Calculated properties

HSE06 hybrid DFT gives the (0 1 0) Al₂GaCuRh₂Hf₃ surface in Amm2, no. 38 (18.5 Å film) a workfunction of 4.08 eV.
HSE06 hybrid DFT gives a (001)-oriented slab of In₂CuLa (about 11 Å thick (on the ordered crystal's own axes), with Cd for the outermost In) a calculated energy gap of 0.00 eV.
rVV10 gives the Re_Si defect (site 2 of 2) in silicon diselenide in P2₁/c, no. 14 (1 in 8) a substitutional energy of 2.48 eV.
r2SCAN meta-GGA gives Pb substituting for Ge in Ni2Ge in P63/mmc (1 in 12) a substitutional energy of 1.92 eV.
HSE06 hybrid DFT gives a neutral As-on-Ga antisite (site 1 of 5) in Ga5AlAs2Sb4 in Pmm2 (24-atom cell) (remark: doubtful: the moment doesn't fit the electron count, so bands are partly filled on this k-mesh) a calculated electronic gap between occupied and empty levels of 0.000 eV, a total spin magnetic moment of the cell of 0.500 μ_B and a highest spin moment of any atom of 0.077 μ_B.
PBEsol+DMFT gives the (0 1 0) Al₆RhIr₅ surface in Cmmm, no. 65 (6.3 Å film) a largest long-lived d-shell local moment in the paramagnetic state of 0.083 μ_B, a maximum short-time (τ = 0) d-shell moment of 1.104 μ_B and a quasiparticle mass enhancement factor m*/mb of 1.019.
DD-RSH-CAM gives the N_S defect in GdKS₂ in R-3m, no. 166 (12.5% N) (remark: doubtful) a highest spin moment of any atom of 6.957 μ_B.
HSE03 gives a (110)-oriented slab of TlHg (about 11 Å thick, with Zn for the outermost Hg) a calculated energy gap of 0.00 eV.
r2SCAN meta-GGA gives the (1 0 0) ordered Cd₀.₈Zn₀.₂S₀.₂Te₀.₈ surface in Imm2, no. 44 (8.9 Å film) (remark: doubtful: the cells may differ in a second way, such as a distortion that only some of them made, so their differences needn't come from the stated change) a calculated energy gap of 1.72 eV.
DFT (PBEsol) predicts that ZrTi2Pt2NiGe3 in Cm has a formation energy per atom of -0.86 eV atom⁻¹.
r2SCAN meta-GGA gives Bi substituting for Ir in NbIr3 in Pm-3m (1 in 24) an electronic DOS in a window of about ±0.4 eV centered on the Fermi energy of 0.389 states/eV per atom.
DD-r2SCANH gives BiInO3 in R3c a calculated largest gap near EF of 4.826 eV and a calculated electronic gap between occupied and empty levels of 4.826 eV.